monoclinic zirconium oxide [P2₁/c, No. 14], defect pair of substitutional Nb on the Zr site and substitutional Si on the Zr site, lowest-energy configuration for each charge state | HSE06 hybrid DFT (remark: the supercell may bias an open shell's anisotropy; not checked against measurements) | slope of the formation energy with tensile biaxial strain in the (001) plane (charge 0): 147 meV/% | slope of the formation energy with tensile strain under uniaxial stress along [100] (charge 0): -31 meV/%
Ga-Zn-O in the amorphous phase (Ga:Zn at. ratio 1:5), Zn atom (bonded to 4 O at 1.94 to 2.03 Å) (the lower in coupling of 2 such), non-defective cell, melt-quench realization 7 | r2SCAN with semicore states (remark: such values missed their lab check; a learned potential made the glass) | quadrupole coupling C_Q of ⁶⁷Zn: 16.1 MHz
La/P co-substituted anatase TiO₂ with 1 La and 1 P on the Ti sublattice per 16 f.u., lowest-energy configuration found, zero stress | DFT-LDA (remark: the same calculation in r2SCAN+rVV10 missed its lab check; the rutile cell is partly reconstructed; the rutile cell can't hold a distortion that may lower it; these methods wrongly put other TiO2 phases below rutile) | energy relative to the rutile phase: -36.2 meV per formula unit
cleavage of the Mo–O bond by aqueous OH⁻ in the MoO₂(OH)-OMoO₂OH cluster model of MoO₃, microsolvated by 2 additional H2O, c(etchant) = 1 mol/L, bond hydrolysis | ωB97M-V/SMD//B3LYP-D4 (remark: this method missed its lab check; includes the metal's uptake of water; the metal may hold too few waters; forms with a further bridge, which can be much lower, were left out) | electronic energy of the reactant complex relative to the separated reactants: -184.9 kJ/mol | electronic energy of the transition state relative to the separated reactants (Mo-O breaks): -149.0 kJ/mol | electronic energy of the product complex relative to the separated reactants: -155.2 kJ/mol
gaseous ZrCp(OH), name: (cyclopentadienyl)(hydroxo)zirconium | G0W0@ωB97X-D3(BJ)//ωB97X-D3(BJ) (remark: not checked against measurements) | binding energy of occupied level 13 (counted from the highest, with levels of like energy grouped): 29.0 eV | binding energy of occupied level 14 (counted from the highest, with levels of like energy grouped): 35.2 eV | binding energy of occupied level 15 (counted from the highest, with levels of like energy grouped): 36.3 eV
the aqueous cleavage of the Si-Cl bond of SiH(SiH3)2-Cl (a cluster model of silicon after a halogen's etch) by F⁻, 3 further explicit waters, etchant at 1 mol/L, associative path | r2SCAN-D4/SMD//B3LYP-D4 (remark: this method missed its lab check; no saddle was found, so a constrained structure stands in for it) | Gibbs energy of the second transition state relative to the separated reactants (Si-Cl breaks, 25 °C): -24.7 kJ/mol
a bilayer of SnSSe (S-Sn-Se from the bottom) on PtSe2 in AbC BaC stacking, sites lettered from the bottom, anions in capitals, strained to a common lattice | DFT-LDA (remark: not checked against measurements) | valence band maximum relative to the vacuum above: -5.569 eV | conduction band minimum relative to the vacuum above: -5.256 eV
amorphous In-Ga-Zn-O (In:Ga:Zn = 3:2:1), In atom (with a share of the trapped electrons; neighbours O at 2.08, 2.28, 2.34 and 2.40 Å; nearest metal Ga at 2.79 Å; 4.92 Å from the defect) at interstitial H (charge -1; as a hydroxyl; nearest metals Ga at 2.3 Å, Ga at 2.6 Å, Zn at 2.6 Å, Ga at 2.7 Å and In at 2.9 Å) | LAK ΔSCF on r2SCAN geometries (remark: not checked against measurements; a learned potential made the glass; it may ionize in a larger cell; metals trap two of the electrons, and in HSE06 such forms are almost never as stable as charge +1; without the cell's charged background, about 0.2 eV higher per unit of positive charge) | core-level In 3d binding-energy shift (relative to its element's mean in the defect-free film): -0.42 eV
metallic rhodium [Fm3̄m, No. 225], F-O complex (off-center substitutional F at the Rh site, interstitial O), supercell of 108 sites, d(F–O) = 2.22 Å, no host neighbors in common, CN(F–Rh) = 3, CN(O–Rh) = 3 | PBEsol on rescaled r2SCAN geometries (remark: not checked against measurements; may include binding to the vacancy beside F; the interaction reaches far, so further shells and periodic images may matter) | binding energy (positive if they attract): 1.349 eV
cleavage of the bond between Al and CH₃CH(CH₂)CH₃ in CpAl(CH₃CH(CH₂)CH₃)2* yielding CpAl(CH₃CH(CH₂)CH₃)* + CH₃CH(CH₂)CH₃* on the Al/Ru-terminated RuAl(110) slab | optB88-vdW//rev-vdW-DF2 (remark: the same calculation in rev-vdW-DF2 missed its lab check; an adsorbate's ring lies on the surface, and has nearly left its metal; the barrier may be too low, as DFT didn't follow the whole path) | activation barrier from the adsorbed reactant: 0.61 eV
wurtzite AlN [P63mc], Hf on Al's site next to Sc on Al's site, charge -1, spin 1, about Cs symmetry, nucleus: Sc with 4 N at 2.09 to 2.15 Å, part of the defect, 2.79 Å from the atom with the most spin | HSE06 hybrid DFT | net spin on the atom (in its Voronoi cell): 0.554 electrons | net s spin on the atom (in its PAW sphere): 0.010 electrons | net p spin on the atom (in its PAW sphere): 0.043 electrons | net d spin on the atom (in its PAW sphere): 0.402 electrons
Mo3Si [Pm-3n], dissolved Au, rich limits set by the pure elements or spontaneous vacancies, ignoring other compounds | PBEsol on r2SCAN geometries (remark: the same calculation in r2SCAN missed its lab check; this route is in doubt) | equilibrium activation energy of diffusion by Mo vacancies, from its most stable site (Mo-rich): 6.20 eV | equilibrium activation energy of diffusion by Mo vacancies, from its most stable site (Si-rich): 3.73 eV
bare monoclinic HfO2(-111), band of the symmetric N-C stretch of CH3 bonded to N (one mode per cell) at the reacting site after the step SiMe3(NMe2) → SiMe3* + NMe2*, 1.3 nm² cell | rev-vdW-DF2 (remark: such values missed their lab check in r2SCAN+rVV10; the product may have lower forms) | harmonic wavenumber: 857 cm-1
amorphous In-Ga-Zn-O (In:Ga:Zn = 1:1:2), O atom (neighbours Ga at 1.88 Å (which has 4 O), Zn at 1.97 Å (4 O), Zn at 1.99 Å (4 O), Zn at 2.13 Å (5 O)), quenched, defect-free, sample ID 8, 1 eV broadening applied, energy calibrant: measured ZnO peak | r2SCAN with half a core hole (remark: not checked against measurements; a learned potential made the glass) | peak cross-section of the O K-edge absorption (1st of 3 peaks): 1.28 Mb | peak cross-section of the O K-edge absorption (2nd of 3 peaks): 1.09 Mb | peak cross-section of the O K-edge absorption (3rd of 3 peaks): 0.62 Mb
bixbyite indium sesquioxide [Ia3̄, No. 206], defect pair of the H interstitial and an O interstitial, total magnetic moment 1 μB for q = 0 and 0 μB for q = -1 | DD-r2SCAN + one-dimensional multiphonon theory with HSE06 coupling (remark: one charge is never the lowest (negative U); the host also self-traps holes; from an extrapolated curve; such values missed their lab check badly, and real capture can be far faster) | direct multiphonon capture cross-section at 300 K (hole capture at charge -1): 1.1e-15 cm²
tellurium-doped Si₃Ge (P-4m2) containing 3.8×10²⁰ cm⁻³ of substitutional Te_Si (1.04% of that sublattice), ordered alloy host, neutral dopants in a periodic supercell, site with 2 Si and 2 Ge neighbors, lattice fixed at undoped r2SCAN values, C2v site, without spin-orbit coupling | r2SCAN meta-GGA (remark: not checked against measurements; another form is close in energy, and other methods may prefer it) | Fermi level above the conduction band edge (undoped host with as many electrons in rigid bands): 0.403 eV | density of states at the Fermi level (undoped host with as many electrons in rigid bands): 4.2e+21 per eV per cm³